First-principles data

With r2SCAN, we obtain for Sc5Te in Cm a log moment slope with log volume of 4.08 and a hydrostatic bulk modulus of 58.9 GPa.

With r2SCAN, we obtain for La₆ZnAl₃ in P2₁/m a states at the Fermi level of 0.79 per eV per atom.

Calculations on La3ScTe4 in Cmmm with r2SCAN+rVV10 yield a states at the Fermi level per eV per atom of its element (La 5d) of 0.92, a states at the Fermi level per eV per atom of its element (La 4f) of 0.23, a states at the Fermi level per eV per atom of its element (Sc 3d) of 1.50, a states at the Fermi level per eV per atom of its element (Te 5s) of 0.005 and a states at the Fermi level per eV per atom of its element (Te 5p) of 0.073.

Calculations on elpasolite Cs₂NaScCl₆ with r2SCAN+rVV10 yield a mean Bader basin volume (Cs) of 36.6 Å³, a mean Bader basin volume (Na) of 8.7 Å³, a mean Bader basin volume (Sc) of 9.5 Å³ and a mean Bader basin volume (Cl) of 31.7 Å³.

Calculations on Ti₃Nb₃B₄ in Amm2 with r2SCAN (remark: metallic, and in good metals electrons carry most of the heat) yield a bulk over shear modulus of 1.45, a longitudinal sound speed of 8.04 km/s, a transverse sound speed of 4.82 km/s, a mean sound speed of 5.34 km/s, a Debye temperature of 691 K and a minimum lattice thermal conductivity of 1.9 W/(m K).

Calculations on AcBi2O4Br in P4/mmm with r2SCAN yield a r2SCAN gap without the coupling of 1.52 eV.

Calculations on BaAl₄O₇ in C2/c with r2SCAN shifted to the HSE06 gap yield a refractive index at long wavelengths of 1.62, an electronic permittivity of 2.62, a refractive index at 589 nm of 1.63, a birefringence at long wavelengths of 0.021, a birefringence at 589 nm of 0.022 and a Abbe number of 63.

With r2SCAN+U, we obtain for Ca₂ScMoO₆ in C2/m a bulk over shear modulus of 2.03, a longitudinal sound speed of 7.96 km/s, a transverse sound speed of 4.34 km/s, a mean sound speed of 4.84 km/s, a Debye temperature of 627 K and a minimum lattice thermal conductivity of 1.8 W/(m K).

With r2SCAN+rVV10, we obtain for GeSCl₂ in Pnna a bulk modulus of 8 GPa.

Calculations on SrVF7 in P21/m with r2SCAN shifted to the HSE06 gap yield a refractive index at long wavelengths of 1.73, an electronic permittivity of 2.98, a refractive index at 589 nm of 1.76, a birefringence at long wavelengths of 0.013, a birefringence at 589 nm of 0.015 and a Abbe number of 28.

Calculations on PbCrVO₅ in C2/c with r2SCAN+U yield an electron density of states mass of 2.1 m_e, an effective density of conduction states at 300 K of 7.5e+19 per cm³, a distance to the next conduction band of its spin of 0.43 eV, a hole mass of 6.8 m_e, a hole density of states mass of 11 m_e and an effective density of valence states at 300 K of 8.6e+20 per cm³.

Calculations on Hf₆Co₅Ir in Immm with r2SCAN yield a states at Fermi level with spin-orbit coupling of 0.39 per eV per atom and a cohesive energy with spin-orbit coupling of 6.01 eV/atom.